Calculated properties

Q: What does r²SCAN give for Zr₃Tc₂Tl in P-3m1?
A: The net magnetic moment μ is 0.00 μB per atom.

Q: What does r²SCAN give for Co3Ni13 in Amm2?
A: The G-modulus is 86 GPa and the Young modulus is 229 GPa.

Q: What does r²SCAN give for the (112) surface of Mg3Ag3Au2 in Pmmm?
A: The workfunction is 4.22 eV.

Q: What does r²SCAN give for Co₂NbGa(331) surface in Fm-3m?
A: The workfunction is 4.48 eV.

Q: What does r²SCAN+rVV10 give for Cu₁₆Cd₈Sn₇MoTe₃₂ in I-42m?
A: The average volume per atom is 29.5 Å³/atom.

Q: What does the study of doping limits (r²SCAN+rVV10, against HSE06's band edges) give for Na₂BaHgSb₂ in Pmc2₁?
A: The n-type doping limit below the CBM is -0.41 eV.

Q: What does r²SCAN give for Nb₃Be₂B₄(112) surface in C2/m?
A: The surface energy is 2.92 J/m2.

Q: What does HSE06 give for ordered CdTe₀.₇₅Se₀.₂₅ in I-42m?
A: The computed bandgap energy is 1.43 eV.